{"compound": "tetragonal Ti₃CuBi", "space_group": "P4/nmm", "method": "r²SCAN", "volume [Å³/atom]": 18.0}